Simulation summary

interstitial hydrogen near the interface of SiO2 with Si0.75Ge0.25(001) pseudomorphically strained to Si, 0.9 Å inside the Si0.75Ge0.25 from interface no. 2, bonded to 2 Si for the +1 charge state, to 1 Si for the -1 charge state / TASK (remark: one site in one model; shallow levels aren't counted) / equilibrium trap charge state with the Fermi level at Ev of Si0.75Ge0.25: 1 e / q(EF = E_CBM), Si0.75Ge0.25: -1 e